Q: What does r²SCAN give for PaPt3 (P63/mmc, #194) (face: (0 0 1), rich: Pt)?
A: The surface energy of the most stable (001) termination in the Pt-rich limit is 1.45 J/m^2 and the Φ of the (001) surface (lowest-energy termination, Pt-rich limit) is 4.40 eV.